According to DFT (PBEsol), LuRu3B (Pm-3m) has a density of states within about 0.2 eV of the Fermi level of 1.407 states/eV per atom, a shear modulus (Hill average) of 101.7 GPa, a Young's modulus (Hill average) of 264.3 GPa, an elastic constant C11 of 413.8 GPa, an elastic constant C12 of 123.3 GPa and an elastic constant C44 of 79.80 GPa.
At the DFT-LDA level, Sc2NbB6 (P6/mmm) shows a density of states within about 0.2 eV of the Fermi level of 0.172 states/eV per atom.
At the N12-SX level, VMo (Cmmm) (on the lattice of VAl) shows a density of states within about 0.2 eV of the Fermi level of 0.711 states/eV per atom and a mean Fermi velocity of 6.306 10⁵ m/s.
At the DFT-LDA level, GeTa3C3Sn (#38) shows a density of states within about 0.2 eV of the Fermi level of 0.396 states/eV per atom.
At the SCAN+rVV10 level, RuIr2 (#164) shows a density of states within about 0.2 eV of the Fermi level of 0.799 states/eV per atom and a mean Fermi velocity of 7.115 10⁵ m/s.
At the HSE06 hybrid DFT level, HfNb3C2N2 (#156) shows a density of states within about 0.2 eV of the Fermi level of 0.289 states/eV per atom.
According to HSE06 hybrid DFT, Ti2NiAu (P4mm) (-2.4% biaxial strain in the (100) plane) has a density of states within about 0.2 eV of the Fermi level of 0.492 states/eV per atom, a mean Fermi velocity of 4.064 10⁵ m/s, an energy relative to the unstrained cell of 11.03 meV/atom and a mean in-plane stress, positive in tension of -4.900 GPa.
At the vdW-DF3-opt1 level, Pt8Cu (I4/mmm) shows a density of states within about 0.2 eV of the Fermi level of 1.295 states/eV per atom.
At the HSE06 hybrid DFT level, CdCoOS (P4/nmm) shows a density of states within about 0.2 eV of the Fermi level of 0.131 states/eV per atom, a spin polarisation near the Fermi level of 42.26 % and a largest spin moment on one atom of 2.569 μB.
According to LAK, Y2Ru3Ni (R-3m) has a density of states within about 0.2 eV of the Fermi level of 0.560 states/eV per atom.
According to rev-vdW-DF2, Pb2ZnSnSe4 (P2/m) has a density of states within about 0.2 eV of the Fermi level of 0.085 states/eV per atom.
At the HSE06 hybrid DFT level, TiNi5 (#65) shows a density of states within about 0.2 eV of the Fermi level of 0.459 states/eV per atom.